First-principles data

Sn6Nb6Zr (P6/mmm) by DFT (r2SCAN) → permittivity at 633 nm (ε1) 1.4, permittivity at 633 nm (ε2) 22